At the PBEsol level, a film, in (100) orientation, of TiNi₂Al₅ (approximately 8 Å thick, indexed in the ordered unit cell, with Si on the outermost Al sites) shows a DOS near EF (about ±0.2 eV) of 0.517 states/eV per atom.